Relaxed structures from a DFT study of these cases:
- HfCl4 adsorbed on a full inhibitor layer of benzoic acid (bound by PhCOOH → C7H5O2* + ½ H2; 2.0 per nm²) on bare W(110)
- the reaction [C7H5O2]* + HfCl4 → Cl* + [C7H5O2]HfCl3* at a full inhibitor layer of benzoic acid (bound by PhCOOH → C7H5O2* + ½ H2; 2.0 per nm²) on bare W(110)
- the reaction HfCl4 → HfCl3* + Cl* at a full inhibitor layer of benzoic acid (bound by PhCOOH → C7H5O2* + ½ H2; 2.0 per nm²) on bare W(110)
- HfCl4 adsorbed on a full inhibitor layer of benzoic acid (bound by PhCOOH → C7H5O2* + ½ H2; 2.0 per nm²), less one molecule per cell, on bare W(110)
- the reaction HfCl4 → HfCl3* + Cl* at a full inhibitor layer of benzoic acid (bound by PhCOOH → C7H5O2* + ½ H2; 2.0 per nm²), less one molecule per cell, on bare W(110)

They can include metastable forms and reference structures, such as a clean host or a free molecule. Learned potentials proposed many of the starting structures, and made any amorphous part.

A slab (C14Cl4H10HfO4W84), relaxed in r2SCAN+rVV10 with the first 42 atoms held:
117
Lattice="12.9382 0 0 -5.9863 11.47 0 0 0 25" pbc="T T F"
W 3.862 0.273 6
W 11.586 0.819 6
W 6.373 1.365 6
W 1.159 1.912 6
W 8.883 2.458 6
W 3.669 3.004 6
W -1.545 3.55 6
W 6.179 4.096 6
W 0.965 4.643 6
W 8.69 5.189 6
W 3.476 5.735 6
W -1.738 6.281 6
W 5.986 6.827 6
W 0.772 7.374 6
W 8.497 7.92 6
W 3.283 8.466 6
W -1.931 9.012 6
W 5.793 9.558 6
W 0.579 10.104 6
W -4.635 10.651 6
W 3.09 11.197 6
W 0 0 8.235
W 7.724 0.546 8.235
W 2.51 1.092 8.235
W 10.235 1.639 8.235
W 5.021 2.185 8.235
W -0.193 2.731 8.235
W 7.531 3.277 8.235
W 2.317 3.823 8.235
W 10.042 4.37 8.235
W 4.828 4.916 8.235
W -0.386 5.462 8.235
W 7.338 6.008 8.235
W 2.124 6.554 8.235
W -3.09 7.101 8.235
W 4.635 7.647 8.235
W -0.579 8.193 8.235
W 7.145 8.739 8.235
W 1.931 9.285 8.235
W -3.283 9.832 8.235
W 4.441 10.378 8.235
W -0.772 10.924 8.235
W 0.778 7.365 10.445
W -1.931 9.008 10.443
W 3.873 0.265 10.464
W 11.581 0.851 10.467
W 6.396 1.366 10.454
W 1.159 1.916 10.472
W 8.884 2.476 10.472
W 3.65 2.996 10.466
W -1.542 3.569 10.489
W 6.163 4.081 10.469
W 0.975 4.633 10.48
W 8.668 5.184 10.475
W 3.478 5.712 10.47
W -1.757 6.288 10.466
W 5.988 6.845 10.479
W 8.5 7.935 10.485
W 3.283 8.453 10.479
W 5.795 9.571 10.481
W 0.591 10.094 10.478
W -4.635 10.644 10.472
W 3.101 11.197 10.464
W 12.903 0.056 12.627
W 10.247 1.654 12.572
W 4.886 4.951 12.608
W -0.393 5.481 12.641
W 7.35 6.039 12.612
W -3.1 7.079 12.594
W 4.647 7.659 12.625
W 1.951 9.299 12.639
W 4.378 10.322 12.637
W -0.78 10.915 12.596
W 7.693 0.561 12.724
W 2.494 1.042 12.674
W 5.019 2.173 12.651
W 2.379 3.791 12.729
W 2.144 6.523 12.737
W -0.571 8.205 12.671
W -3.247 9.815 12.678
W -0.187 2.776 12.81
W 7.549 3.315 12.753
W 10.04 4.365 12.808
W 7.138 8.765 12.767
Cl 11.129 0.214 14.543
C 5.606 0.84 14.607
C 3.479 2.233 14.622
C -1.115 4.343 14.642
C 1.17 8.01 14.593
C 5.737 3.31 14.667
O 2.862 3.401 14.721
C -1.049 6.882 14.692
O 2.719 1.128 14.827
C 4.924 2.121 14.827
O -0.451 3.171 14.76
O 10.48 4.343 14.771
C -0.384 5.589 14.821
C -0.278 8.105 14.822
C 7.05 0.726 14.882
C 7.809 1.945 14.913
C 7.188 3.255 14.905
H 5.256 4.263 14.937
C 1.064 5.568 14.866
C 1.852 6.759 14.915
H 1.732 8.919 14.891
H -0.979 11.43 14.894
H -2.093 6.908 15.024
Hf -4.802 11.175 15.095
H 1.499 4.652 15.237
Cl -2.927 9.654 15.23
H 8.814 1.908 15.315
Cl 6.921 8.916 15.302
H 7.651 4.038 15.495
H 2.776 6.763 15.479
H -0.647 8.896 15.456
H 1.399 11.378 15.508
Cl 0.433 0.667 17.113

A slab (C14Cl4H10HfO4W84), relaxed in r2SCAN+rVV10 with the first 42 atoms held:
117
Lattice="12.9382 0 0 -5.9863 11.47 0 0 0 25" pbc="T T F"
W 3.862 0.273 6
W 11.586 0.819 6
W 6.373 1.365 6
W 1.159 1.912 6
W 8.883 2.458 6
W 3.669 3.004 6
W -1.545 3.55 6
W 6.179 4.096 6
W 0.965 4.643 6
W 8.69 5.189 6
W 3.476 5.735 6
W -1.738 6.281 6
W 5.986 6.827 6
W 0.772 7.374 6
W 8.497 7.92 6
W 3.283 8.466 6
W -1.931 9.012 6
W 5.793 9.558 6
W 0.579 10.104 6
W -4.635 10.651 6
W 3.09 11.197 6
W 0 0 8.235
W 7.724 0.546 8.235
W 2.51 1.092 8.235
W 10.235 1.639 8.235
W 5.021 2.185 8.235
W -0.193 2.731 8.235
W 7.531 3.277 8.235
W 2.317 3.823 8.235
W 10.042 4.37 8.235
W 4.828 4.916 8.235
W -0.386 5.462 8.235
W 7.338 6.008 8.235
W 2.124 6.554 8.235
W -3.09 7.101 8.235
W 4.635 7.647 8.235
W -0.579 8.193 8.235
W 7.145 8.739 8.235
W 1.931 9.285 8.235
W -3.283 9.832 8.235
W 4.441 10.378 8.235
W -0.772 10.924 8.235
W 6.397 1.363 10.446
W 8.525 7.901 10.426
W -1.934 9.022 10.445
W 5.753 9.583 10.424
W 3.867 0.261 10.474
W 11.605 0.852 10.488
W 1.161 1.907 10.491
W 8.898 2.467 10.48
W 3.649 2.992 10.477
W -1.534 3.566 10.483
W 6.178 4.099 10.483
W 0.976 4.633 10.477
W 8.661 5.172 10.476
W 3.485 5.732 10.49
W -1.751 6.283 10.467
W 5.975 6.822 10.46
W 0.775 7.366 10.451
W 3.271 8.443 10.487
W 0.584 10.092 10.482
W -4.628 10.674 10.468
W 3.091 11.199 10.459
W 7.139 8.752 12.443
W -3.093 7.088 12.55
W 10.219 1.659 12.58
W 5.042 2.174 12.639
W 4.896 4.985 12.615
W -0.406 5.469 12.641
W 1.922 9.294 12.632
W 4.402 10.377 12.576
W -0.812 10.902 12.607
W 7.704 0.542 12.711
W 2.483 1.013 12.75
W 2.397 3.801 12.723
W 2.126 6.533 12.742
W -0.579 8.208 12.707
W -3.283 9.834 12.719
W 6.919 11.464 12.741
W -0.22 2.726 12.79
W 7.553 3.306 12.758
W 10.039 4.368 12.774
W 7.357 6.059 12.755
W 4.638 7.662 12.752
C 5.588 0.831 14.593
C 3.509 2.273 14.627
C -1.166 4.313 14.632
C 1.092 8.008 14.642
O 2.722 1.215 14.75
O -0.493 3.146 14.742
C 5.807 3.291 14.668
O 2.936 3.478 14.694
C -1.111 6.856 14.728
C 4.949 2.13 14.813
O 10.433 4.304 14.757
C 1.007 5.547 14.826
C -0.441 5.563 14.817
C 7.031 0.664 14.852
C 7.839 1.857 14.859
C 7.256 3.188 14.899
C 1.788 6.746 14.907
C -0.356 8.079 14.873
H -1.035 11.438 14.867
H 5.362 4.255 14.95
H -2.156 6.872 15.045
H 1.651 8.906 14.957
Hf 7.161 8.878 14.981
H 1.453 4.631 15.183
H 8.843 1.781 15.268
Cl 7.707 6.458 15.332
Cl 4.754 8.272 15.31
Cl -3.389 9.51 15.306
Cl 6.594 11.285 15.273
H 7.748 3.934 15.509
H 2.691 6.739 15.503
H -0.777 8.89 15.452
H 1.357 11.31 15.482

A slab (C14H10O4W84), relaxed in r2SCAN+rVV10 with the first 42 atoms held:
112
Lattice="12.9382 0 0 -5.9863 11.47 0 0 0 22.5" pbc="T T F"
W 3.862 0.273 6
W 11.586 0.819 6
W 6.373 1.365 6
W 1.159 1.912 6
W 8.883 2.458 6
W 3.669 3.004 6
W -1.545 3.55 6
W 6.179 4.096 6
W 0.965 4.643 6
W 8.69 5.189 6
W 3.476 5.735 6
W -1.738 6.281 6
W 5.986 6.827 6
W 0.772 7.374 6
W 8.497 7.92 6
W 3.283 8.466 6
W -1.931 9.012 6
W 5.793 9.558 6
W 0.579 10.104 6
W -4.635 10.651 6
W 3.09 11.197 6
W 0 0 8.235
W 7.724 0.546 8.235
W 2.51 1.092 8.235
W 10.235 1.639 8.235
W 5.021 2.185 8.235
W -0.193 2.731 8.235
W 7.531 3.277 8.235
W 2.317 3.823 8.235
W 10.042 4.37 8.235
W 4.828 4.916 8.235
W -0.386 5.462 8.235
W 7.338 6.008 8.235
W 2.124 6.554 8.235
W -3.09 7.101 8.235
W 4.635 7.647 8.235
W -0.579 8.193 8.235
W 7.145 8.739 8.235
W 1.931 9.285 8.235
W -3.283 9.832 8.235
W 4.441 10.378 8.235
W -0.772 10.924 8.235
W -1.937 9.016 10.441
W 3.879 0.275 10.459
W 11.6 0.845 10.487
W 6.403 1.362 10.451
W 1.166 1.922 10.475
W 8.898 2.464 10.481
W 3.645 2.99 10.475
W -1.537 3.572 10.492
W 6.166 4.079 10.464
W 0.968 4.636 10.48
W 8.67 5.179 10.466
W 3.473 5.715 10.472
W -1.759 6.289 10.47
W 5.977 6.833 10.471
W 0.772 7.367 10.456
W 8.492 7.921 10.463
W 3.276 8.452 10.486
W 5.789 9.558 10.467
W 0.59 10.096 10.488
W -4.639 10.666 10.476
W 3.099 11.193 10.456
W 10.228 1.633 12.583
W 5.035 2.176 12.637
W 4.884 4.962 12.611
W -0.406 5.474 12.644
W 7.348 6.044 12.608
W -3.112 7.107 12.598
W 4.644 7.66 12.634
W 7.142 8.746 12.635
W 1.945 9.298 12.646
W -3.284 9.844 12.593
W 4.428 10.368 12.62
W -0.817 10.912 12.607
W 6.932 11.454 12.625
W 7.714 0.548 12.734
W 2.478 1.017 12.75
W 7.557 3.313 12.749
W 2.39 3.798 12.723
W 2.129 6.524 12.738
W -0.592 8.223 12.716
W -0.216 2.72 12.802
W 10.024 4.381 12.801
C 5.604 0.857 14.59
C 3.497 2.268 14.641
C 5.774 3.322 14.64
C -1.137 4.319 14.64
C 1.055 8.051 14.641
O 2.909 3.465 14.699
C -1.125 6.858 14.712
O 2.727 1.2 14.759
C 4.939 2.146 14.809
O -0.467 3.156 14.754
O 10.456 4.303 14.762
C -0.431 5.577 14.825
C 1.019 5.587 14.844
C 7.048 0.721 14.866
C 7.828 1.933 14.884
C 7.222 3.253 14.895
H 5.305 4.281 14.912
C 1.778 6.802 14.905
C -0.393 8.096 14.876
H -1.004 11.453 14.864
H -2.176 6.854 15.02
H 1.598 8.961 14.951
H 1.481 4.681 15.206
H 8.833 1.878 15.292
H 7.693 4.027 15.488
H 2.684 6.824 15.497
H -0.832 8.899 15.453
H 1.382 11.381 15.511

A slab (C14Cl4H10HfO4W84), relaxed in r2SCAN+rVV10 with the first 42 atoms held:
117
Lattice="12.9382 0 0 -5.9863 11.47 0 0 0 25" pbc="T T F"
W 3.862 0.273 6
W 11.586 0.819 6
W 6.373 1.365 6
W 1.159 1.912 6
W 8.883 2.458 6
W 3.669 3.004 6
W -1.545 3.55 6
W 6.179 4.096 6
W 0.965 4.643 6
W 8.69 5.189 6
W 3.476 5.735 6
W -1.738 6.281 6
W 5.986 6.827 6
W 0.772 7.374 6
W 8.497 7.92 6
W 3.283 8.466 6
W -1.931 9.012 6
W 5.793 9.558 6
W 0.579 10.104 6
W -4.635 10.651 6
W 3.09 11.197 6
W 0 0 8.235
W 7.724 0.546 8.235
W 2.51 1.092 8.235
W 10.235 1.639 8.235
W 5.021 2.185 8.235
W -0.193 2.731 8.235
W 7.531 3.277 8.235
W 2.317 3.823 8.235
W 10.042 4.37 8.235
W 4.828 4.916 8.235
W -0.386 5.462 8.235
W 7.338 6.008 8.235
W 2.124 6.554 8.235
W -3.09 7.101 8.235
W 4.635 7.647 8.235
W -0.579 8.193 8.235
W 7.145 8.739 8.235
W 1.931 9.285 8.235
W -3.283 9.832 8.235
W 4.441 10.378 8.235
W -0.772 10.924 8.235
W 6.399 1.361 10.449
W 3.085 11.198 10.425
W 3.876 0.271 10.455
W 11.597 0.846 10.491
W 1.158 1.911 10.491
W 8.899 2.466 10.478
W 3.645 2.992 10.472
W -1.539 3.573 10.493
W 6.165 4.077 10.46
W 0.97 4.634 10.473
W 8.67 5.18 10.459
W 3.48 5.728 10.483
W -1.756 6.285 10.471
W 5.973 6.835 10.463
W 0.776 7.367 10.458
W 8.499 7.921 10.455
W 3.273 8.453 10.491
W -1.938 9.014 10.45
W 5.79 9.561 10.465
W 0.587 10.091 10.484
W -4.637 10.666 10.483
W 10.222 1.648 12.587
W 5.043 2.161 12.64
W 4.888 4.947 12.595
W -0.4 5.468 12.645
W 7.332 5.987 12.587
W -3.153 7.097 12.597
W 7.163 8.712 12.614
W -3.25 9.891 12.622
W 4.389 10.399 12.595
W -0.808 10.902 12.611
W 7.724 0.539 12.71
W 2.505 1.028 12.741
W 7.55 3.301 12.748
W 2.385 3.802 12.718
W 2.128 6.523 12.726
W -0.578 8.204 12.713
W 1.934 9.291 12.655
W -0.21 2.739 12.79
W 10.024 4.405 12.808
W 4.695 7.65 12.755
W 6.92 11.462 12.752
C 5.599 0.842 14.596
C 3.515 2.276 14.622
C -1.128 4.313 14.636
C 1.065 8.043 14.634
Cl -4.078 8.618 14.596
O 2.73 1.22 14.749
O -0.467 3.142 14.745
C 5.801 3.301 14.657
O 2.94 3.483 14.683
C 7.042 0.693 14.85
C 4.953 2.137 14.813
O 10.463 4.301 14.762
C -0.412 5.565 14.828
C 1.035 5.574 14.833
C -1.102 6.846 14.766
C 7.84 1.89 14.874
C 7.248 3.217 14.899
H 5.341 4.262 14.927
C 1.787 6.791 14.892
C -0.378 8.086 14.891
H -1.016 11.443 14.869
H 1.615 8.946 14.957
Hf 5.385 9.81 15.03
H -2.137 6.829 15.092
H 1.502 4.671 15.195
Cl 0.129 0.023 15.311
H 8.843 1.809 15.286
Cl 5.1 7.406 15.378
H 7.731 3.979 15.499
H 2.688 6.816 15.49
H -0.811 8.896 15.464
H 1.392 11.335 15.462
Cl 3.751 10.563 16.566
